DFT results

AlNi$_{2}$O$_{4}$ (space group Fd$\bar{3}$m, cubic) was studied in DFT (r2SCAN), where its mean atomic volume equals 9.5 Å3/atom.

gallium suboxide (space group P$\bar{1}$, triclinic) was studied in DFT (r2SCAN), where its mean atomic volume equals 15.9 Å3/atom.

Mo2Mn4Al3C3 (space group Cmcm) was studied in DFT (r2SCAN), where its mean atomic volume equals 11.9 Å3/atom.

Zn2CoF6 (space group C2) was studied in r2SCAN+U, where its mean atomic volume equals 12.8 Å3/atom.